Computed values

When As3Cl11 in Cm is calculated with r2SCAN+rVV10, the V/N is 31.6 Å³ per atom.

When ILa2Si2 in Imma is calculated with r2SCAN+rVV10, the Si–Si nearest-neighbor distance is 2.40 Å, the shortest La–Si bond length is 3.07 Å and the shortest La–I bond length is 3.40 Å.

We ran r2SCAN on F4Rb in P1 and found that its density of states effective mass for electrons is 14 m0, its effective density of states in the conduction band at 300 K is 1.4e+21 per cm³, its splitting between the lowest and second-lowest conduction bands is 0.07 eV, its effective hole mass is 21 m0, its m_h* (DOS) is 29 m0 and its effective valence band density of states (300 K) is 3.8e+21 per cm³.

We ran r2SCAN+rVV10 shifted to the HSE06 gap on BaCa2SbAs in P4mm and found that its refractive index in the long-wavelength limit is 2.54, its high-frequency dielectric constant ε_∞ is 6.46, its optical constant n at 589 nm is 2.99, its birefringence in the long-wavelength limit is 0.014, its optical birefringence at 589 nm is 0.015 and its optical absorption edge at 1 μm⁻¹ (direct transitions only) is 2.40 eV.

We ran r2SCAN on Ba6RhPtAu in P-31c and found that its Ba 5p orbital occupancy per atom is 6.0, its centroid of the occupied Ba 5p PDOS (E_F = 0) is -14.12 eV, its Rh 4d orbital occupancy per atom is 9.1, its centroid of the occupied Rh 4d PDOS (E_F = 0) is -1.70 eV, its Pt 5d orbital occupancy per atom is 9.5 and its centroid of the occupied Pt 5d PDOS (E_F = 0) is -2.91 eV.

When CoGaHfNi in F-43m is calculated with r2SCAN, the abs(m_spin) on Co (SOC) is 1.46 μB, the abs(m_spin) on Ni (SOC) is 0.60 μB and the net spin magnetic moment including spin–orbit interaction is 1.98 μB per formula unit.

We ran r2SCAN+rVV10 on Sb4Sr3 in Fdd2 and found that its Sb–Sb nearest-neighbor distance is 2.86 Å and its shortest Sr–Sb bond length is 3.38 Å.

When C13H11ClF2N2O3 in P-1 is calculated with HSE06, the calculated energy gap is 3.57 eV.